Calculated properties

orthorhombic Nb$_{12}$Al$_{3}$Sn in Pmmm by DFT-r2SCAN → average atomic basin volume of niobium from Bader analysis 18.0 Å^3, average atomic basin volume of aluminum from Bader analysis 15.1 Å^3, average atomic basin volume of tin from Bader analysis 22.6 Å^3
monoclinic SrIn$_{2}$Ge in P2$_{1}$/m by DFT-r2SCAN → n(Ge 4p) per atom summed over filled states 3.0, DOS-weighted average of E − E$_{F}$ over occupied Ge 4p states -3.22 eV
Y2Pd4Ga5 in Fmmm by DFT-r2SCAN → volume-specific absorption cross-section σ$_{abs}$/V of a small sphere in H₂O (400–700 nm) 20 μm²/μm³, volume-specific absorption cross-section σ$_{abs}$/V of a small sphere in H₂O (700–1350 nm) 5.1 μm²/μm³
La2Pt3Ga5 in Ibam by DFT-r2SCAN → mean atomic volume 19 Å³/atom